{"compound": "Rb2ZnPo2", "space_group": "Ibam", "system": "Ga substituting for Zn, 1 in 6", "method": "r²SCAN+rVV10", "net magnetic moment of the simulation cell (spin only) [Bohr magnetons]": 1, "largest atomic spin magnetic moment [Bohr magnetons]": 0.176}
{"compound": "K2NaTiOF5", "space_group": "I4mm", "system": "neutral K vacancy, 30-atom cell", "method": "DD-RSH-CAM", "net magnetic moment of the simulation cell (spin only) [Bohr magnetons]": 1}
{"compound": "GaInAsSb", "space_group": "Pmm2", "system": "neutral indium-on-arsenic antisite defect (site 3 of 3), 24 atoms/cell", "method": "r²SCAN+D3(BJ)-ATM", "remark": "doubtful", "net magnetic moment of the simulation cell (spin only) [Bohr magnetons]": 0.296, "largest atomic spin magnetic moment [Bohr magnetons]": 0.036}
{"compound": "lithium niobate-type zinc metagermanate", "system": "phosphorus incorporated on the oxygen sublattice, 1 of 24 replaced", "method": "PBEsol", "net magnetic moment of the simulation cell (spin only) [Bohr magnetons]": 1, "largest atomic spin magnetic moment [Bohr magnetons]": 0.327}
{"compound": "Ti4Rh3Co", "space_group": "P4/mmm", "system": "V substituting for Ti (13-fold site), 1 in 16", "method": "r2SCAN", "remark": "doubtful", "net magnetic moment of the simulation cell (spin only) [Bohr magnetons]": 4.879}
{"compound": "CdBa2Te3", "space_group": "Pnma", "system": "neutral missing cadmium atom, 48 atoms/cell", "method": "PBEsol", "remark": "doubtful: the moment doesn't fit the electron count, so bands are partly filled on this k-mesh", "net magnetic moment of the simulation cell (spin only) [Bohr magnetons]": 0.971, "largest atomic spin magnetic moment [Bohr magnetons]": 0.277}
{"compound": "tetragonal InKRb2F6", "system": "lead incorporated on the indium sublattice, 1 of 4 replaced", "method": "r²SCAN+rVV10", "net magnetic moment of the simulation cell (spin only) [Bohr magnetons]": 1, "largest atomic spin magnetic moment [Bohr magnetons]": 0.235}
{"compound": "B3N2P", "space_group": "C222", "system": "neutral missing nitrogen atom (site 1 of 3), 72 atoms/cell", "method": "TASK", "net magnetic moment of the simulation cell (spin only) [Bohr magnetons]": 1.001, "largest atomic spin magnetic moment [Bohr magnetons]": 0.116}
{"compound": "LaHI2", "system": "neutral H vacancy in a sheet, 64-atom cell", "method": "r²SCAN+D3(BJ)-ATM", "net magnetic moment of the simulation cell (spin only) [Bohr magnetons]": 1, "largest atomic spin magnetic moment [Bohr magnetons]": 0.075}
{"compound": "β-indium(II) selenide", "system": "tungsten incorporated on the indium sublattice, 1 of 16 replaced", "method": "SOGGA", "remark": "doubtful: the moment doesn't fit the electron count, so bands are partly filled on this k-mesh", "net magnetic moment of the simulation cell (spin only) [Bohr magnetons]": 0.695, "largest atomic spin magnetic moment [Bohr magnetons]": 0.451}
{"compound": "BiTlNaCs", "space_group": "R3m", "system": "neutral thallium self-interstitial, 32 atoms/cell", "method": "r2SCAN", "remark": "doubtful", "net magnetic moment of the simulation cell (spin only) [Bohr magnetons]": 0.341, "largest atomic spin magnetic moment [Bohr magnetons]": 0.050}
{"compound": "In2TlScCl6", "space_group": "R3", "system": "magnesium incorporated on the thallium sublattice, 1 of 4 replaced", "method": "AM05+U", "net magnetic moment of the simulation cell (spin only) [Bohr magnetons]": 1, "largest atomic spin magnetic moment [Bohr magnetons]": 0.184}
{"compound": "CdCoC2O6", "space_group": "R-3", "system": "neutral F interstitial, 40-atom cell", "method": "r2SCAN", "net magnetic moment of the simulation cell (spin only) [Bohr magnetons]": 13, "largest atomic spin magnetic moment [Bohr magnetons]": 2.802}
{"compound": "ilmenite-type lithium metaniobate", "space_group": "R-3", "system": "palladium incorporated on the lithium sublattice, 1 of 8 replaced", "method": "WC", "net magnetic moment of the simulation cell (spin only) [Bohr magnetons]": 1, "largest atomic spin magnetic moment [Bohr magnetons]": 0.733}
{"compound": "AuLaO3", "space_group": "P21/m", "system": "zinc incorporated on the gold sublattice, 1 of 6 replaced", "method": "PBEsol", "net magnetic moment of the simulation cell (spin only) [Bohr magnetons]": 1, "largest atomic spin magnetic moment [Bohr magnetons]": 0.211}
{"compound": "YScO3", "space_group": "Pnma", "system": "Te substituting for Sc, 1 in 8", "method": "r²SCAN+D3(BJ)", "net magnetic moment of the simulation cell (spin only) [Bohr magnetons]": 1}
{"compound": "ZrSSe", "space_group": "Pmn21", "system": "neutral missing sulfur atom (site 2 of 2), 24 atoms/cell", "method": "rVV10", "remark": "doubtful: the moment doesn't fit the electron count, so bands are partly filled on this k-mesh", "net magnetic moment of the simulation cell (spin only) [Bohr magnetons]": 1.763, "largest atomic spin magnetic moment [Bohr magnetons]": 0.227}
{"compound": "VAgF6", "space_group": "C2/m", "system": "neutral hydrogen at an interstitial site, 32 atoms/cell", "method": "r2SCAN", "net magnetic moment of the simulation cell (spin only) [Bohr magnetons]": 1, "largest atomic spin magnetic moment [Bohr magnetons]": 0.700}
{"compound": "Rb2H2SeO2Cl4", "space_group": "Cmc21", "system": "neutral hydrogen self-interstitial, 44 atoms/cell", "method": "PBEsol", "net magnetic moment of the simulation cell (spin only) [Bohr magnetons]": 1, "largest atomic spin magnetic moment [Bohr magnetons]": 0.203}
{"compound": "GdTlS2", "space_group": "R-3m", "system": "neutral Cu interstitial, 28-atom cell", "method": "PBEsol", "net magnetic moment of the simulation cell (spin only) [Bohr magnetons]": 48, "largest atomic spin magnetic moment [Bohr magnetons]": 6.861}
{"compound": "PdRb2H6", "space_group": "Fm-3m", "system": "neutral hydrogen self-interstitial, 36 atoms/cell", "method": "r²SCAN+D3(BJ)", "net magnetic moment of the simulation cell (spin only) [Bohr magnetons]": 1, "largest atomic spin magnetic moment [Bohr magnetons]": 0.199}
{"compound": "Mo2STe3", "space_group": "P-6m2", "system": "neutral S-on-Mo antisite (site 2 of 3), 36-atom cell", "method": "r²SCAN+rVV10", "remark": "doubtful", "net magnetic moment of the simulation cell (spin only) [Bohr magnetons]": 0.107, "largest atomic spin magnetic moment [Bohr magnetons]": 0.022}
{"compound": "FeRbS2", "space_group": "Immm", "system": "manganese incorporated on the iron sublattice, 1 of 8 replaced", "method": "PBEsol", "net magnetic moment of the simulation cell (spin only) [Bohr magnetons]": 1, "largest atomic spin magnetic moment [Bohr magnetons]": 2.455}
{"compound": "BaNiSe2O8", "space_group": "R-3", "system": "P substituting for O (3-fold site), 1 in 32", "method": "r²SCAN+rVV10", "net magnetic moment of the simulation cell (spin only) [Bohr magnetons]": 7, "largest atomic spin magnetic moment [Bohr magnetons]": 1.704}
{"compound": "InCa3N3", "space_group": "Cmcm", "system": "neutral nitrogen self-interstitial, 28 atoms/cell", "method": "r2SCAN", "net magnetic moment of the simulation cell (spin only) [Bohr magnetons]": 1}
{"compound": "Cd5HgSSe5", "space_group": "R3", "system": "neutral H interstitial, 24-atom cell", "method": "r²SCAN+D4", "remark": "doubtful: the moment doesn't fit the electron count, so bands are partly filled on this k-mesh", "net magnetic moment of the simulation cell (spin only) [Bohr magnetons]": 0.778, "largest atomic spin magnetic moment [Bohr magnetons]": 0.177}
{"compound": "UPS", "space_group": "P4/nmm", "system": "neutral missing sulfur atom, 24 atoms/cell", "method": "HISS", "net magnetic moment of the simulation cell (spin only) [Bohr magnetons]": 17.85, "largest atomic spin magnetic moment [Bohr magnetons]": 2.394}
{"compound": "Cd5S3Se2", "space_group": "C2", "system": "neutral missing cadmium atom (site 3 of 3), 30 atoms/cell", "method": "WC", "remark": "doubtful: the moment doesn't fit the electron count, so bands are partly filled on this k-mesh", "net magnetic moment of the simulation cell (spin only) [Bohr magnetons]": 1.276, "largest atomic spin magnetic moment [Bohr magnetons]": 0.293}
{"compound": "Al2In3N5", "space_group": "I-4m2", "system": "neutral missing aluminum atom, 50 atoms/cell", "method": "r²SCAN+D3(BJ)-ATM", "net magnetic moment of the simulation cell (spin only) [Bohr magnetons]": 3, "largest atomic spin magnetic moment [Bohr magnetons]": 0.517}
{"compound": "ThSe2Cl2", "space_group": "C2/m", "system": "O substituting for Cl, 1 in 12", "method": "r²SCAN+D4", "net magnetic moment of the simulation cell (spin only) [Bohr magnetons]": 0.996, "largest atomic spin magnetic moment [Bohr magnetons]": 0.092}
{"compound": "Ruddlesden–Popper Sr3Ti2O7", "space_group": "I4/mmm", "system": "Mo substituting for Ti, 1 in 4", "method": "LDA+U", "remark": "doubtful: the moment doesn't fit the electron count, so bands are partly filled on this k-mesh", "net magnetic moment of the simulation cell (spin only) [Bohr magnetons]": 1.299, "largest atomic spin magnetic moment [Bohr magnetons]": 0.658}
{"compound": "P2S7", "space_group": "P-1", "system": "antimony incorporated on the sulfur sublattice (site 3 of 7), 1 of 28 replaced", "method": "LDA", "net magnetic moment of the simulation cell (spin only) [Bohr magnetons]": 1, "largest atomic spin magnetic moment [Bohr magnetons]": 0.770}